[RPBE harmonic vibrations] Pt₃Sn on Pd(111) with an interlayer of Re (T = 150 °C, strain = +0.8%): CO–metal stretching vibration frequency in the atop geometry = 443 1/cm, C–O stretch frequency of on-top CO = 2051 1/cm
[RPBE harmonic vibrations] (111) surface of palladium at 0 °C: CO–metal stretching vibration frequency in the atop geometry = 446 1/cm, C–O stretch frequency of on-top CO = 2055 1/cm
[RPBE harmonic vibrations] iridium on rhodium (111) at 180 °C under an applied strain of +1.5%: CO–metal stretching vibration frequency in the atop geometry = 530 1/cm, C–O stretch frequency of on-top CO = 2043 1/cm
[RPBE harmonic vibrations] Rh overlayer on Ru/Ir(111) (−0.2% applied strain, 50 °C): CO–metal stretching vibration frequency in the atop geometry = 473 1/cm
[RPBE harmonic vibrations] Ag₃Pd/Pd(111) (ε = +2%, T = 150 °C): CO–metal stretching vibration frequency in the atop geometry = 427 1/cm, C–O stretch frequency of on-top CO = 2033 1/cm
[RPBE harmonic vibrations] Pt₃Sn/Re(0001) (ε = +2%, T = 250 °C): CO–metal stretching vibration frequency in the atop geometry = 421 1/cm, C–O stretch frequency of on-top CO = 2047 1/cm
[RPBE harmonic vibrations] Pt/Re/Ru(0001) at +1.5% strain, 220 °C: CO–metal stretching vibration frequency in the atop geometry = 448 1/cm, C–O stretch frequency of on-top CO = 2060 1/cm
[RPBE harmonic vibrations] Pt/Co/Ru(0001), 200 °C: CO–metal stretching vibration frequency in the atop geometry = 410 1/cm, C–O stretch frequency of on-top CO = 2057 1/cm
[RPBE harmonic vibrations] Pd3Rh/Ir(111) at +1.4% strain, 50 °C: CO–metal stretching vibration frequency in the atop geometry = 476 1/cm, C–O stretch frequency of on-top CO = 2016 1/cm
[RPBE harmonic vibrations] Pt₃Sn/Pt(111) (ε = +1.8%, T = 160 °C): CO–metal stretching vibration frequency in the atop geometry = 486 1/cm